Within LDA (VWN), W2Ir3Co3 (P-6m2) is found to have a DOS within ~0.2 eV of EF of 0.828 states/eV per atom, a DOS spin polarization near EF of 10.00 % and a maximum local spin moment of 0.412 μ_B.
tetragonal SnPb₄S₂Te₃ (I4mm) was studied in SCAN (remark: doubtful: the gap is so narrow that the bands may be inverted), where its conduction-band effective mass equals 0.30 mₑ.
Within DFT-r2SCAN, tetragonal Y₂Zn₂Tl (P4/mbm) (remark: doubtful) is found to have a DOS within ~0.2 eV of EF of 0.586 states/eV per atom.
Within DFT-PBEsol, tetragonal MgZr₄In₅ (P4/mmm) is found to have a ΔHf of -0.32 eV per atom.
triclinic W₆Mo₃Cr₃C₇N₅ (P1) (+1% (001) biaxial strain, out-of-plane dimension fixed) was studied in DFT-HSE06, where its DOS within ~0.4 eV of EF equals 0.268 states/eV per atom, its strain-induced change in total energy equals 5.321 meV atom⁻¹ and its ⟨σ∥⟩ (tension positive) equals 8.750 GPa.
Within vdW-DF-cx, triclinic C₆H₁₂AgN₂O₈ (P1̄) (remark: doubtful: it includes the strain energy of another functional's geometry) is found to have a ΔHf of -0.55 eV per atom.
cubic V₂CrFe (Fm3̄m) (strained +1.5% in shear between [110] and [001]) was studied in BEEF-vdW, where its DOS within ~0.2 eV of EF equals 0.532 states/eV per atom, its Fermi velocity averaged over the Fermi surface equals 2.608 10⁵ m/s, its strain-induced change in total energy equals 0.657 meV atom⁻¹ and its shear stress τ equals 1.193 GPa.
Within r²SCAN+rVV10, orthorhombic Ti₅CrMn₆ (Immm) (at a pressure of 10 GPa) is found to have a DOS within ~0.4 eV of EF of 0.877 states/eV per atom.